Simulation summary

At the DFT-LDA level, WC-type VC ((0001) plane strained biaxially by +2%, remaining dimensions unchanged) shows a mean density of states in a window of roughly ±0.2 eV centred on E_F of 1.165 states/eV per atom, a mean Fermi speed of 2.389 10⁵ m/s and a maximum local spin moment of 0.000 μ_B.
At the rev-vdW-DF2 level, moncheite (PtTe2) shows a mean density of states in a window of roughly ±0.2 eV centred on E_F of 0.422 states/eV per atom.
At the MS2 level, hcp Li shows a mean density of states in a window of roughly ±0.2 eV centred on E_F of 0.470 states/eV per atom and a mean Fermi speed of 7.840 10⁵ m/s.
At the r2SCAN meta-GGA level, CoPtNi (space group Imm2, #44) shows a mean density of states in a window of roughly ±0.2 eV centred on E_F of 0.753 states/eV per atom, a mean Fermi speed of 3.802 10⁵ m/s, a spin polarization near the Fermi level of -61.68 % and a maximum local spin moment of 2.045 μ_B.
At the DFT (PBEsol) level, Co2NiSi6 (space group P-3m1) (-2.4% biaxial strain in the (0001) plane) shows a mean density of states in a window of roughly ±0.2 eV centred on E_F of 0.245 states/eV per atom and a direction-averaged in-plane stress σ_ip (positive for tension) of -8.552 GPa.
According to LDA (VWN), bcc Ba has a mean density of states in a window of roughly ±0.2 eV centred on E_F of 1.232 states/eV per atom and a mean Fermi speed of 3.926 10⁵ m/s.
According to DFT-LDA, CsTlBr3 (space group Pm-3m, #221) has a mean density of states in a window of roughly ±0.2 eV centred on E_F of 0.247 states/eV per atom.
According to rev-vdW-DF2, MgCuO2 (space group Amm2) has a mean density of states in a window of roughly ±0.2 eV centred on E_F of 0.407 states/eV per atom and a mean Fermi speed of 3.266 10⁵ m/s.
According to DFT (PBEsol), LaAg2 (space group Imma, #74) (under biaxial strain of +2% in the (010) plane) has a mean density of states in a window of roughly ±0.2 eV centred on E_F of 0.875 states/eV per atom, a strain energy per atom of 5.812 meV atom⁻¹ and a direction-averaged in-plane stress σ_ip (positive for tension) of 2.075 GPa.
At the DFT (PBEsol) level, AgAl3 (space group C2/m) (+1.6% biaxial strain in the (001) plane) (remark: doubtful: the k-mesh, or the interpolation on it, may be too coarse) shows a mean density of states in a window of roughly ±0.2 eV centred on E_F of 0.317 states/eV per atom.
At the DFT-LDA level, ZrTi3Si3Ge (space group Pm, #6) (under biaxial strain of +1.2% in the (001) plane) shows a mean density of states in a window of roughly ±0.2 eV centred on E_F of 0.314 states/eV per atom.
According to DFT (PBEsol), RuPdPtNi (space group Pmmm, #47) (lattice fixed to that of RuCoPtNi) has a mean density of states in a window of roughly ±0.2 eV centred on E_F of 1.316 states/eV per atom, a mean Fermi speed of 3.319 10⁵ m/s and a maximum local spin moment of 0.001 μ_B.
At the DFT (PBE) level, HgZrH6 (space group R-3m, #166) shows a mean density of states in a window of roughly ±0.2 eV centred on E_F of 0.216 states/eV per atom.
At the PBEsol+SOC level, RuNiAl2 (space group P4/mmm, #123) shows a mean density of states in a window of roughly ±0.2 eV centred on E_F of 0.355 states/eV per atom and a mean Fermi speed of 5.209 10⁵ m/s.
At the DFT (PBE) level, In2AuSb3 (space group P-3m1, #164) (lattice fixed to that of In2GaSb3) shows a mean density of states in a window of roughly ±0.2 eV centred on E_F of 0.552 states/eV per atom.
According to PBE+D3, Ag2CuSn (space group Pmm2) (+3% biaxial strain in the (010) plane) has a mean density of states in a window of roughly ±0.2 eV centred on E_F of 0.278 states/eV per atom and a direction-averaged in-plane stress σ_ip (positive for tension) of 3.579 GPa.